We ran DFT-r2SCAN on La2IrSi (lanthanum iridium silicide) (No. 38) and found that its mean Bader charge (La) is 1.36 e, its mean Bader charge (Ir) is -1.89 e and its mean Bader charge (Si) is -0.82 e.